| Compound | Space group | System | Method | Remark | Electron effective mass m* [m_e] |
|---|---|---|---|---|---|
| triclinic C10H12N2Te4 | P-1, No. 2 | - | rVV10 | doubtful | 2.45 |
| rhombohedral silver gold sulfide (Ag3AuS2) | R32, No. 155 | - | LDA | - | 0.38 |
| cubic Bi2Ge2O7 | Fd-3m, No. 227 | ε_[001] = -1.2%, uniaxial | HSE06 | - | 0.45 |
| monoclinic MgO7Si2Sn | C2, No. 5 | - | r²SCAN | - | 0.46 |
| hexagonal manganese(II) selenide (MnSe) | P63mc, No. 186 | - | mTASK | not the ground state | 0.16 |
| tetragonal strontium lead tungsten oxide (SrPbW2O8) | I-4, No. 82 | - | TPSS | - | 1.47 |
| triclinic C10H10Br2CdN6O2 | P-1, No. 2 | - | HSE06+D3(BJ) | doubtful | 4.62 |
| monoclinic HgNa2Se3SiTe | Cm, No. 8 | - | r²SCAN | - | 0.18 |
| monoclinic AsS2 | C2/m, No. 12 | - | MGGAC | - | 0.58 |
| C10H6S2 | P-1 | - | r2SCAN+D3(BJ)-ATM | - | 1.49 |
| tetragonal BeGeLiNaSe4 | I-4, No. 82 | ε_[001] = -1%, uniaxial | PBEsol | - | 0.65 |
| orthorhombic Cs3O2PS2 | Imm2, No. 44 | - | vdW-DF3-opt1 | - | 0.41 |
| trigonal Cl4Sb4Se3Te | P3m1, No. 156 | -1.6% isotropic strain within the (0001) plane | rVV10 | - | 0.21 |
| triclinic C6H8B2O4 | P-1, No. 2 | +2.4% isotropic strain within the (010) plane | mTASK | - | 2.00 |
| trigonal Br2F4Pb3 | P-3m1, No. 164 | - | mTASK | - | 0.96 |
| MgBr2 | I-42d | - | PBEsol | - | 0.36 |
| tetragonal strontium yttrium hydride (SrY2H8) | P4/mmm, No. 123 | - | HSE06 | - | 0.57 |
| Y3SbO6 | R-3 | - | r2SCAN+rVV10 | - | 2.67 |
| monoclinic As2Ca3PS3Y3 | Cm, No. 8 | - | PBEsol | doubtful: the gap is so narrow that the bands may be inverted | 0.26 |
| tetragonal Br2Cl4Rb2Te | I4/mmm, No. 139 | - | HSE06 | - | 0.56 |
| SnHg3S4 | P-43m | - | v2-sregTM | - | 0.30 |
| rhombohedral zinc gallium tin oxide (ZnGa2SnO6) | R3, No. 146 | +3% uniaxial deformation along [11-20], cell otherwise fixed | r²SCAN | - | 0.22 |
| Zn4GaAlO7 | P63/mmc | - | r²SCAN | - | 0.28 |
| monoclinic BiH2LuO2S2 | Pm, No. 6 | at the lattice parameters of YLuH2O2S2 | BLYP | - | 0.45 |